compound & space group & theory & result \\
\hline
monoclinic KNpI$_{6}$ & C2/m & r2SCAN+rVV10 & hole mass (along b) 0.67 m_e; hole mass (at 3° from c) 1.6 m_e; hole mass (at 3° from the normal to the bc plane) 32 m_e \\
orthorhombic Pr$_{4}$O$_{4}$(PO$_{4}$)Cl & Pmn2$_{1}$ & r2SCAN meta-GGA & hole mass (along c) 1.9 m_e; hole mass (along b) 2.2 m_e \\